LiCa2PuS4 [P2/m, No. 10] | HSE06 | calculated bandgap energy 1.61 eV